Simulation summary

compound & symmetry & theory & mean Bader charge (Y) [e] & mean Bader charge (Ru) [e] & mean Bader charge (Si) [e] \\
\hline
YRu3Si2 & P6/mmm, #191 & r2SCAN & 1.82 & -0.88 & 0.41 \\